First-principles data

| crystal | symmetry | system | functional | remark | result |
|---|---|---|---|---|---|
| titanium(III) nitride | Fm-3m | O interstitial, most stable site, O next to 4 Ti and 4 N, O taken from H2O with release of H2 | r²SCAN | not checked against measurements | solution energy (without zero-point energy) 4.47 eV; solution energy (with zero-point energy) 4.29 eV |
| attack by H3PO4(aq) on the SiON model cluster Si(OSiH3)3-NHSiH3 with rupture of the Si–N bond | - | 3 further explicit waters, etchant at 1 mol/L, associative path | ωB97M-V/SMD//B3LYP-D4 | this method missed its lab check | electronic energy of the reactant complex relative to the separated reactants -41.6 kJ/mol; electronic energy of the first transition state relative to the separated reactants (Si-O forms) -28.3 kJ/mol; electronic energy of the intermediate relative to the separated reactants (adduct) -70.1 kJ/mol; electronic energy of the second transition state relative to the separated reactants (Si-N breaks) -56.2 kJ/mol; electronic energy of the product complex relative to the separated reactants -99.3 kJ/mol |